At the rSCAN level, ordered Zn<sub>0.25</sub>Cd<sub>0.75</sub>O (Pm-3m) (remark: doubtful: it includes the strain energy of another functional's geometry) shows an enthalpy of mixing ΔH<sub>mix</sub> from the Fm-3m end members CdO and ZnO of 81.31 meV atom⁻¹.